We ran PET-OMat-S (machine-learned potential) on AgCdCuSe<sub>4</sub>Sn (No. 82) and found that its bulk modulus is 49 GPa.